According to PBEsol on r2SCAN geometries, an N vacancy (4.4 Å into the electrode from the electrode's outer plane; nearest its centre are Ta at 1.9 Å, Ta at 1.9 Å and Ta at 2.0 Å) in a stack of amorphous SiO2 sandwiched between TaN(001) electrodes with 4.0 additional O atoms/nm² (remark: atoms' shifts narrowly missed their lab check; one small model of the interface) has a defect-induced Ta 4f BE shift without final-state effects (one atom 1.9 Å from the defect center, lower signed value of the 2 site types there) of -0.75 eV, an initial-state ΔBE(Ta 4f) due to the defect (single atom, higher ΔBE of 2 site types 1.9 Å from defect center) of -0.29 eV, a defect-induced Ta 4f BE shift without final-state effects (one atom 2.0 Å from the defect center, lower signed value of the 2 site types there) of -0.64 eV, an initial-state ΔBE(Ta 4f) due to the defect (single atom, higher ΔBE of 2 site types 2.0 Å from defect center) of -0.43 eV, a change in Ta 4f binding energy on introducing the defect (initial-state model, 2-atom average at 2.1 Å from the defect centre) of -0.35 eV and a defect-induced N 1s core-level binding-energy shift without final-state effects, for an individual atom 2.9 Å from the defect centre of -0.18 eV.